First-principles data

DFT (r2SCAN) run on AlIn2Ga3As2Sb4 (C222) finished: average distance from Al to its 6 nearest neighbors = 2.923 angstrom
DFT (r2SCAN) run on La4YAl3O12 (P-1) finished: average distance from Al to its 6 nearest neighbors = 1.935 angstrom
DFT (PBEsol) run on Fe9Al2In10 (C2) finished: average distance from Al to its 6 nearest neighbors = 2.622 angstrom, average distance from In to its 6 nearest neighbors = 2.742 angstrom
hybrid DFT (HSE06) run on monoclinic AlNbO4 (C2/m) finished: average distance from Al to its 6 nearest neighbors = 1.910 angstrom